Simulation summary

Within PBE, the (010) facet of wolframite-type zinc tungstate (5.8 Å film) is found to have a surface energy of 0.24 J/m2. Within PBEsol, the (110) facet of B2 iron rhodium (8.4 Å film) is found to have a surface energy of 2.23 J/m2. Within MACE-MPA-0 (machine-learned potential), the (100) facet of Ga$_{2}$PAs (space group C2/m, no. 12) (6.6 Å film) is found to have a surface energy of 0.76 J/m2. The (11-20) facet of MgAg (space group R-3m, no. 166) (8.9 Å film) was studied in PET-OMat-S (machine-learned potential), where its surface energy equals 0.77 J/m2. The (10-10) surface of hcp Pb (space group P63/mmc) (9.0 Å film) was studied in LDA, where its surface energy equals 0.51 J/m2. When Pb (fcc, Fm-3m) is measured, the mean surface energy is 0.56 J/m². The (110) surface of Ti2AgCu (space group P4mm) (6.7 Å film) was studied in LDA (remark: doubtful: it includes the strain energy of another functional's geometry), where its surface energy equals 2.06 J/m2. Within PBEsol, the (10-10) facet of Fe2P-type Pt$_{2}$Ge (11.8 Å film) (remark: doubtful: it includes the strain energy of another functional's geometry) is found to have a surface energy of 1.59 J/m2. The (001) facet of rock salt lead telluride (space group Fm-3m, no. 225) (16.1 Å film) was studied in rev-vdW-DF2 (remark: doubtful: it includes the strain energy of another functional's geometry), where its surface energy equals 0.34 J/m2. The (110) facet of Pb$_{2}$SSe (space group P4/mmm, no. 123) (6.0 Å film) was studied in PET-OMAD-S (machine-learned potential), where its surface energy equals 0.17 J/m2. Within PBE, the (11-20) facet of MgZnO$_{2}$ (space group P3m1, no. 156) (6.5 Å film) (remark: doubtful: it includes the strain energy of another functional's geometry) is found to have a surface energy of 1.30 J/m2. Within PBE, the (11-20) facet of Ni$_{2}$AsBi (space group P-6m2, no. 187) (3.8 Å film) is found to have a surface energy of 0.44 J/m2. The (11-20) facet of AgCuI$_{2}$ (space group P3m1, no. 156) (8.6 Å film) was studied in MACE-MPA-0 (machine-learned potential), where its surface energy equals 0.02 J/m2. Within r2SCAN, the (10-10) surface of BaMg2 (space group P63/mmc) (17.0 Å film) is found to have a surface energy of 0.48 J/m2. The (110) surface of zinc-blende InSb (space group F-43m) (11.7 Å film) was studied in PBE, where its surface energy equals 0.36 J/m2. Within LDA, the (11-20) facet of NiFe (space group P-6m2, no. 187) (8.6 Å film) (remark: doubtful: it includes the strain energy of another functional's geometry) is found to have a surface energy of 2.98 J/m2. Within PBE+D3, the (11-20) facet of InGa$_{2}$SbAs$_{2}$ (space group P3m1, no. 156) (4.3 Å film) (remark: doubtful: it includes the strain energy of another functional's geometry) is found to have a surface energy of 0.52 J/m2.